Calculated properties

orthorhombic KSn₂I₄Cl (space group Cmcm), (023)-oriented surface by r2SCAN meta-GGA -> specific surface energy 0.08 J/m2
monoclinic Sr₃BrCl₅ (space group C2/m), (101̄)-oriented surface by r²SCAN+rVV10 -> specific surface energy 0.31 J/m2
triclinic La₅Th₃Ge₆ (space group P1), (112̄)-oriented surface by r2SCAN meta-GGA -> specific surface energy 1.06 J/m2
cubic Nb₃V (space group Fm3̄m), (110)-oriented surface by r²SCAN+rVV10 -> specific surface energy 2.51 J/m2
tetragonal Sc₈SbO₄(AsO₄)₇ (space group I4̄2m), (102)-oriented surface by r2SCAN meta-GGA -> specific surface energy 1.59 J/m2
YPd2Cu6Au4 (space group Immm), (001) surface by r2SCAN meta-GGA -> specific surface energy 1.24 J/m2
tetragonal Ti₄Re₃Pd (space group P4/mmm), (100)-oriented surface by r2SCAN meta-GGA -> specific surface energy 2.66 J/m2
Ba2RhH6 (space group Fm-3m), (331) surface by r2SCAN meta-GGA -> specific surface energy 0.56 J/m2
Si2(CN2)N2 (space group Aea2), (011) surface by r²SCAN+rVV10 (remark: may be polar) -> specific surface energy 1.94 J/m2
cubic spinel CdCr₂O₄, (100)-oriented surface by r2SCAN meta-GGA (remark: may be polar) -> specific surface energy 1.59 J/m2
tetragonal LiCuMgSnS₄ (space group I4̄), (123)-oriented surface by r2SCAN meta-GGA (remark: may be polar) -> specific surface energy 0.66 J/m2
monoclinic Ba₃Nb₂O₇(O₂) (space group Cm), (021)-oriented surface by r2SCAN meta-GGA -> specific surface energy 0.60 J/m2
orthorhombic Cu₃NiO₆ (space group Cmmm), (241)-oriented surface by r2SCAN meta-GGA (remark: perhaps lowered by a distortion) -> specific surface energy 1.01 J/m2
orthorhombic PbPa₂O₆ (space group Immm), (031)-oriented surface by r2SCAN meta-GGA -> specific surface energy 0.63 J/m2
tetragonal AcRh₂Si₂ (space group I4/mmm), (102)-oriented surface by r2SCAN meta-GGA -> specific surface energy 1.27 J/m2
trigonal Cr₃Nb₉S₁₆ (space group P3̄m1), (0001)-oriented surface by r2SCAN meta-GGA -> specific surface energy 0.82 J/m2
C15b ZrCu₅, (331)-oriented surface by r2SCAN meta-GGA -> specific surface energy 1.93 J/m2
rhombohedral TaReO₆ (space group R3), (011̄2)-oriented surface by r2SCAN meta-GGA (remark: may be polar) -> specific surface energy 0.90 J/m2
ScNiAl (space group Cmcm), (001) surface, no spin by r2SCAN meta-GGA -> specific surface energy 1.76 J/m2
Fe3CoAl4 (space group P4/mmm), (104) surface by r2SCAN meta-GGA -> specific surface energy 2.09 J/m2
triclinic CdAl₃PbAs₅ (space group P1), (010)-oriented surface by r2SCAN meta-GGA -> specific surface energy 0.74 J/m2
cubic antiperovskite Ca₃SbN, (100)-oriented surface by r²SCAN+rVV10 (remark: may be polar) -> specific surface energy 1.16 J/m2
orthorhombic CrCoB (space group Pnma), (201)-oriented surface by r2SCAN meta-GGA -> specific surface energy 2.92 J/m2
Er6Cu6BeSi5 (space group P31m), (2-1-12) surface by r2SCAN meta-GGA -> specific surface energy 1.35 J/m2
orthorhombic Nb₂Ga₂GeSi (space group Amm2), (113)-oriented surface by r2SCAN meta-GGA -> specific surface energy 1.61 J/m2
orthorhombic AgAlSnSe₄ (space group Imma), (110)-oriented surface by r2SCAN meta-GGA (remark: may be polar) -> specific surface energy 0.39 J/m2
hexagonal Pd₅Pb (space group P6/mmm), (112̄0)-oriented surface by r2SCAN meta-GGA (remark: perhaps lowered by a distortion) -> specific surface energy 0.84 J/m2
hexagonal CaTe (space group P6₃/mmc), (112̄0)-oriented surface by r²SCAN+rVV10 -> specific surface energy 0.41 J/m2
monoclinic CaLaScHfO₆ (space group Pc), (010)-oriented surface by r2SCAN meta-GGA -> specific surface energy 1.31 J/m2
orthorhombic Li₄Cu₂AsP (space group Pmn2₁), (111)-oriented surface by r2SCAN meta-GGA -> specific surface energy 0.61 J/m2
orthorhombic Ti₆IrSnO (space group Pmn2₁), (112)-oriented surface by DFT (PBEsol) -> specific surface energy 2.09 J/m2
Mg3Ni4P4 (space group Immm), (121) surface, no spin by r2SCAN meta-GGA -> specific surface energy 0.93 J/m2